Crystal & Space group & System & Method & Remark & Result \\
\hline
clean Ge(001)-(2×1) & - & reaction SiHCl3(g) → SiCl3* + H* (dissociative adsorption; SiCl3 goes to the Sn atom and H to the Ge atom) at the two atoms of one dimer (bare Ge and bare Sn), in-plane supercell area 2.56 nm² & r²SCAN+rVV10 & - & zero-point correction to the activation barrier (from the adsorbed state) -0.08 eV; zero-point correction to the transition-state energy (relative to the separated reactants) -0.07 eV; zero-point correction to the adsorption energy before reaction 0.01 eV; zero-point correction to the reaction energy (from the separated reactants to the product) -0.01 eV \\
HCOO adsorbed on the (211) face of rhodium with an existing adlayer of 1.7 acac/nm² & - & 1.78 nm² cell, acac: acetylacetonate & rev-vdW-DF2 & this method missed its lab check on clean surfaces & formation energy (against H2O(g), CH4(g) and H2(g)) 0.70 eV \\
Ge-for-Cu substitution at the (211) twin boundary in θ-CuAl$_2$ & - & solute at its minimum-energy site, area per solute 0.74 nm² & r2SCAN & - & shortest Ge-Cu distance from the solute 2.37 Å; shortest Ge-Al distance from the solute 2.63 Å; Bader charge of the Ge solute -1.41 e; Voronoi volume of the Ge solute 14.0 Å³ \\
borosilicate glass with a 4:15 molar ratio of boron to silicon (model composition Si$_{30}$B$_8$O$_{72}$) & - & one HF molecule & r²SCAN on r²SCAN+rVV10 geometries & not checked against measurements; the glass is a bond-switching model & solution energy at the lowest site (from the free gas, negative if bound, median over 5 cells) -0.44 eV \\
monoclinic ZrO$_2$ & - & nitrogen-on-oxygen substitution next to a titanium-on-zirconium substitution, charge 0, spin 1/2, on the O site with 3 Zr at a mean 2.09 Å, about C1 symmetry, nucleus: Zr with 6 O at 2.03 to 2.28 Å and 1 N at 2.24 Å, 2.24 Å from the atom with the most spin & DD-PBE0 on HSE06 geometries & hardly checked against measurements for such a metal; this charge is never the stable one; the isotropic part is numerically unsure by about 3 MHz; the isotropic part lacks core polarization & isotropic ⁹¹Zr hyperfine coupling a 7.82 MHz \\
SiH$_3$CH$_3$(ads) → SiH$_2$CH$_3$(ads) + H(ads) on Si-terminated PtSi(011), axes b < a < c, at an Cl precoverage of 6.3 nm⁻² & - & slab cell with a surface area of 1.58 nm² & rev-vdW-DF2 & this method missed its lab check on clean surfaces' barriers; the surface itself rearranges & activation barrier from the adsorbed reactant 0.53 eV; reverse activation barrier from the separately adsorbed products 0.60 eV; energy of the transition state relative to the gas-phase reactant 0.32 eV \\
silicon-rich amorphous SiN:H containing 13 at.% hydrogen (modeled as Si$_{52}$N$_{56}$H$_{16}$) & - & one H2 molecule, at one cell's bottleneck, in a ring of 9 Si and 5 N atoms, centred 1.3 Å from the nearest atom of the undisturbed glass, closest contact H to H 1.91 Å & PBE0-D3(BJ) on r²SCAN+rVV10 geometries & not checked against measurements; the glass is a bond-switching model & barrier to permeation (highest point of the easiest path through the glass, relative to the free gas) 1.02 eV; barrier to diffusion (highest point of the easiest path through the glass, relative to the lowest site) 1.19 eV \\
Au & Fm-3m & dissolved Mo & r2SCAN & this method missed its lab check on differences between solutes & equilibrium activation energy of diffusion by vacancies, from its most stable site 1.55 eV \\
amorphous In-Ga-Zn oxide (In:Ga:Zn = 10:1:1) & - & O atom (bonded to 2 In and 1 Zn; 3.39 Å from the defect) at an O vacancy (charge 0; the missing O was bonded to 3 In and 1 Ga; nearest metals Ga at 1.5 Å, In at 2.2 Å, In at 2.2 Å, In at 2.8 Å and In at 3.6 Å) & LAK on r²SCAN geometries & such values missed their lab check; a learned potential made the glass; the structure isn't a minimum in HSE06; includes a lasting rearrangement of the glass & quadrupole coupling C_Q of ¹⁷O 3.39 MHz \\
clean amorphous Al$_2$O$_3$ surface & - & one impact of a neutral 25 eV Ar atom, incidence 0° from the normal, target 0.1 Å from the outermost atom, O, straight path 0.10 Å from O at the top and 1.49 Å from Al located 0.5 Å below the top, T$_{slab}$ = 0 K, depth counted down from the host's highest atom, negative above & r²SCAN molecular dynamics & the total energy wasn't well conserved; one trajectory, not a mean; a learned potential made the glass & kinetic energy of the slab (at 338.8 fs) 6.71 eV \\
polar orthorhombic ZrO$_2$ (space group 29) with cation-site Zn at 3.12% and compensating O vacancies on 1.56% of the O sublattice & - & Zr$_{31}$ZnO$_{63}$ SQS (one configuration), (111) film strained biaxially by +2%, collective polarization reversal, o-t-o path & PBEsol & the same calculation in r2SCAN+rVV10 missed its lab check; real films switch at far lower fields & intrinsic coercive field from the path's steepest slope (forward) 5.5 MV/cm; intrinsic coercive field from the path's steepest slope (backward) 5.7 MV/cm \\
polar orthorhombic (Pca21) ZrO2 with Sn on 6.25% of the cation sites & - & (111) film at +2% biaxial strain, one quasi-random Zr30Sn2O64 cell, single domain, axis 1 the long one and 3 along the polarization as counted from fluorite & r²SCAN+rVV10 & not checked against measurements & elastic constant C44 81 GPa; elastic constant C55 58 GPa; elastic constant C66 101 GPa \\
Mo(110) (clean surface) & - & C atom (in C8H20N2Si; bonded to 2 H, N and C; C-N 1.46 Å, C-C 1.52 Å; one of 2 alike) of reacted SiH2(NEt2)2 (split into C8H21N2Si (on Mo) and H (on Mo)), 0.65 nm⁻² coverage & RPBE ΔSCF on r²SCAN+rVV10 geometries & its lab check passed, but had no case like this; other products may be lower & core-level C 1s binding energy (from the Fermi level, calibrated to one measured line) 285.64 eV \\
gas-phase dissociative electron attachment e⁻ + Mg(NEtMe)2 → Mg(NEtMe) + NEtMe⁻ & - & - & ωB97M-V//ωB97X-D3(BJ) & not checked against measurements & thermochemical threshold energy at 0 K 2.48 eV \\
Si–O scission by H$_2$F$_3$⁻(aq) in the Si(OH)$_3$-OGe(OH)$_3$ cluster representing the oxide of SiGe & - & 3 added explicit waters, c(etchant) = 1 mol/L, along the associative path & r²SCAN-D4/SMD//B3LYP-D4 & this method missed its lab check; in ωB97M-V/SMD it lies below a neighboring minimum, so is no barrier from that side & Gibbs energy of the second transition state relative to the separated reactants (H transfer, 25 °C) -0.6 kJ/mol; Gibbs energy of the third transition state relative to the separated reactants (Si-O breaks and H transfer, 25 °C) 6.6 kJ/mol \\
V_Al near the Si$_3$N$_4$/Al$_{0.25}$Ga$_{0.75}$N interface on the polar faces of Al$_{0.25}$Ga$_{0.75}$N & - & at 5.8 Å into Al$_{0.25}$Ga$_{0.75}$N off interface 1, the Al$_{0.25}$Ga$_{0.75}$N (0001) metal-polar face bordering Si$_3$N$_4$, with bonds to 4 N & HSE06 & one site in one model & net spin moment (charge state -2) 1 μB; shortest distance across the vacancy, N-N (charge state -2) 3.50 Å; largest Hirshfeld spin of one atom, on N (charge state -2) 0.75 μB \\
amorphous In-Ga-O with In:Ga = 1:1 & - & O atom (bonded to 3 In and 1 Ga; to 2 In and 1 Ga without the defect; 2.97 Å from the defect) at an O vacancy holding two H (charge 0; as two H on metals; the missing O was bonded to 3 In and 1 Ga; nearest metals In at 1.9 Å, In at 2.1 Å, Ga at 2.4 Å, In at 2.5 Å and In at 3.9 Å) & HSE06 on r²SCAN geometries & such values missed their lab check; a learned potential made the glass & quadrupole coupling C_Q of ¹⁷O -3.01 MHz \\
2H-WSe2 & P63/mmc & Ta on W's site next to interstitial H, 2H polytype, at the measured lattice, charge 0, C2v symmetry, local vibrational mode: the 2nd highest of 3 & r2SCAN & - & isotope shift of the harmonic wavenumber (D in place of the defect's H) -398.4 cm-1; harmonic H/D wavenumber ratio (D in place of the defect's H) 1.412 \\
monoclinic HfO2 & P21/c & Al on Hf's site next to Sc on Hf's site, charge -1, spin 1/2, about C1 symmetry, nucleus: Sc with 7 O at 2.04 to 2.76 Å, part of the defect, 2.76 Å from the atom with the most spin & DD-PBE0 on HSE06 geometries & not checked against measurements; this charge is never the stable one & quadrupole coupling eQVzz/h of ⁴⁵Sc -33.3 MHz \\
rutile TiO2 & P42/mnm & Re on Ti's site, net spin 0 μB at charge +3 and 1 μB at charge +2 & r2SCAN & depends on the cell's size; the host also self-traps holes; from an extrapolated curve; such barriers missed their lab check, and real ones can be far lower & Marcus capture barrier (hole capture at charge +2) 0.08 eV \\
cubic zinc-blende Zn$_{0.67}$Mg$_{0.33}$O with Al substituted on 8.33% of the cation sites and 4.17% of the cation sites left vacant for charge compensation & - & zero stress, one Zn$_{26}$Mg$_{16}$Al$_4$O$_{48}$ special quasirandom structure (SQS) & r²SCAN+rVV10 & - & volume per cation site 23.11 Å³ \\
one P atom on unsupported pristine monolayer WS$_2$ in the 1H phase & - & - & HSE06-D3(BJ) on r²SCAN+rVV10 geometries & barely checked against measurements; a lower state that displaces an atom of the sheet isn't counted & binding energy (at its deepest site, against the free atom, positive if bound) 0.68 eV \\
MgO & Fm-3m & Fe migration by the interstitial mechanism, path: the lowest for long-range travel, charge +2 & r2SCAN & a rival form or path lies close; not checked against measurements & migration volume (positive if pressure raises the barrier) 0.8 Å³ \\
MFM capacitor at V = 0 (film: Pca21 Hf$_{0.5}$Zr$_{0.5}$O$_2$ (111), both electrodes: Ru (0001)) & - & N = 6 cation planes, ordered solid solution, hcp Ru coherently strained to the film, abrupt single-domain slab, P measured from cubic Fm-3m fluorite, one monolayer of Nb in place of the top electrode's first plane, polarized away from the top interface & r²SCAN+rVV10 & not checked against measurements & out-of-plane zero-field polarization of the structure in the film's middle (counted from cubic fluorite) 43.4 μC/cm²; electric displacement field in the film's middle 46.8 μC/cm²; out-of-plane strain in the film's middle (relative to the bulk at the same in-plane lattice) -0.2 %; mean out-of-plane polar cation-anion offset in the bulk 0.17 Å \\
bare β-Ga2O3(010) & - & ordered monolayer of the amine C10H6F17N (R-NH2 → RNH2*, R = 1H,1H,2H,2H-perfluorodecyl), 1.46 molecules per nm², 1 per cell & rev-vdW-DF2 & not checked against measurements; the uncoated surface has a lower, rebuilt form & reaction energy per molecule (from the uncoated surface and the gas, negative if favourable) -2.65 eV; reaction energy per area (from the uncoated surface and the gas, negative if favourable) -3.9 eV/nm² \\
amorphous Ga-Zn-O with Ga:Zn = 5:1 & - & O atom (neighbours Ga at 1.82 Å (which has 4 O), Ga at 1.90 Å (4 O), Zn at 2.03 Å (4 O)), pristine structure from quench run 4 & HSE06 ΔSCF on r²SCAN geometries & not checked against measurements; a learned potential made the glass & core-level O 1s binding-energy shift (relative to its element's mean in the defect-free film) 0.01 eV \\
ligand redistribution W(CH3)6(g) + AlCl3(g) → W(CH3)5Cl(g) + Al(CH3)Cl2(g) & - & - & ωB97X-D3(BJ) & - & W-C distance (reacting bond in the first reactant) 2.13 Å; W-C Mayer bond order (reacting bond in the first reactant) 1.09; Hirshfeld charge on the W in the first reactant 0.64 e; Al-Cl distance (reacting bond in the second reactant) 2.07 Å; Al-Cl Mayer bond order (reacting bond in the second reactant) 1.27; Hirshfeld charge on the Al in the second reactant 0.54 e \\
cyclo[CH(O)CHCH$_2$CH$_2$CHCH]* + O* → cyclo[CH(O)CHCHCH$_2$CHCH]* + OH* on Ir(100) & - & - & rev-vdW-DF2 & this method missed its lab check & activation barrier from the separately adsorbed reactants 1.11 eV \\
Pd(111) (clean surface) & - & surface Pd atom (bonded to 9 Pd, and to O of the adsorbate; 0.1 Å above the adsorbate-free surface's top heavy atom) beside intact adsorbed acetic acid, 0.95 nm⁻² coverage & r²SCAN ΔSCF on r²SCAN+rVV10 geometries & - & core-level Pd 3d5/2 binding energy (from the Fermi level, calibrated to one measured line) 335.08 eV; core-level Pd 3d5/2 binding-energy shift (relative to the substrate's own line) 0.00 eV; initial-state part of the Pd 3d5/2 shift (relative to the substrate's own line) 0.02 eV; final-state (screening) part of the Pd 3d5/2 shift (relative to the substrate's own line) -0.02 eV \\
amorphous In-Ga-O with In:Ga = 1:2 & - & 108 O atoms, pristine structure from quench run 6 & r2SCAN & such values missed their lab check; a learned potential made the glass & mean size of the quadrupole coupling C_Q of ¹⁷O (over all) 4.66 MHz; mean size of the quadrupole coupling C_Q of ¹⁷O (over the 84 bonded to 3 metals) 5.12 MHz; mean size of the quadrupole coupling C_Q of ¹⁷O (over the 22 bonded to 4 metals) 2.78 MHz \\
amorphous In-Ga-Zn oxide (In:Ga:Zn = 2:1:2) & - & O atom (bonded to 1 In and 3 Zn at 1.91 to 2.06 Å), defect-free, quenched sample 6 & HSE06 on r²SCAN geometries & such values missed their lab check; a learned potential made the glass & quadrupole coupling C_Q of ¹⁷O 3.01 MHz \\
entrance-channel complex of the gas-phase Al(CH$_3$)$_2$Cl + NH$_2$ → Al(CH$_2$)(CH$_3$)Cl + NH$_3$ abstraction & - & spin doublet & r²SCAN-D4//ωB97X-D3(BJ) & not checked against measurements & enthalpy at 298 K relative to the separated reactants -140.8 kJ/mol \\